First-principles data

Carbon at an interstitial site in diamond cubic Si in Fd3̄m (charge -1, spin 1/2, about Cs symmetry, nucleus: Si with 4 Si at 2.32 to 2.36 Å, 3.68 Å from the atom with the most spin, mean of 2 alike) was studied in HSE06 (remark: the isotropic part lacks core polarization), where its principal ²⁹Si hyperfine value (smallest in size) equals -20.1 MHz, its principal ²⁹Si hyperfine value (middle in size) equals -21.1 MHz and its principal ²⁹Si hyperfine value (largest in size) equals -28.3 MHz.